Simulation summary

a free-standing (010) film of 7 cation layers cut from θ (C2/m) Al2O3, indexed on a 11.8 × 2.9 × 5.6 Å cell, bare by r2SCAN on r2SCAN+rVV10 geometries (remark: not checked against measurements) -> energy of the crystal that it was cut from relative to the bulk α (corundum, R-3c) phase 54.6 meV per cation